First-principles data

NiSi (space group Pnma), H trapped at a vacancy of Ni by PBEsol on rescaled r2SCAN geometries (remark: not checked against measurements) -> log₁₀(N_vac/N_host) for a trapped H fraction of 0.5 at T = 100 °C -4.4, log₁₀(N_vac/N_host) for a trapped H fraction of 0.5 at T = 400 °C -2.7, log₁₀(N_vac/N_host) for a trapped H fraction of 0.5 at T = 800 °C -1.9
clean (110)-oriented NiAl surface, surface Al atom (bonded to 6 Ni and 2 Al, and to Cl of the adsorbate; 0.2 Å above the adsorbate-free surface's top heavy atom; one of 2 alike) beside intact adsorbed GaCl3, coverage 1.08 per nm² by r2SCAN ΔSCF on r2SCAN+rVV10 geometries (remark: its lab check passed, but had no case like this; its calibration, in a metal, may not carry over; at best metastable, as a reacted form is lower) -> Al 2p3/2 core-level binding energy relative to E_F (calibrated against one experimental peak) 72.93 eV